Simulation summary

[PET-OMat-S (machine-learned potential)] Sc4GaN5 in C2/m, -1% biaxial strain in the (100) plane: elastic strain energy = 2.843 meV atom⁻¹, average in-plane stress (σxx + σyy)/2 (tensile > 0) = -4.166 GPa
[rev-vdW-DF2] Ga₂NP in #187, keeping the Al₂NP lattice (remark: doubtful): electronic DOS in a window of about ±0.2 eV centered on the Fermi energy = 0.080 states/eV per atom
[SevenNet-0 (machine-learned potential)] WSnO₅ in #38 (remark: without LO-TO splitting): highest-frequency Γ mode without LO–TO splitting = 851 1/cm
[PBEsol] CSi₂ in #164, [11-20] axis strained uniaxially by +0.75%: mean ε_trans = -0.101 %
[PBEsol] SnCeSr₂O₆ in #123, at p = 3 GPa: cell length a = 5.920 Å, cell parameter along the c axis = 4.217 Å, D_calc = 5.956 g/cc, mean nearest-neighbour distance = 2.231 Å, shortest Sn–X distance (X in the first shell) = 2.013 Å, longest Sn–neighbour distance in the first coordination sphere = 2.109 Å
[EAM (force field)] PdFe in #194 (remark: without LO-TO splitting): highest-frequency Γ mode without LO–TO splitting = 240 1/cm
[LDA (VWN)] MnFePt2 in I-4m2, -1.5% uniaxial strain along [001]: net spin moment = 0.12 μB/atom
[r2SCAN+rVV10] ZnPbS₂ in #186, keeping the PbZnSe₂ lattice: hole effective mass mh* harmonically averaged over directions = 0.818 m_0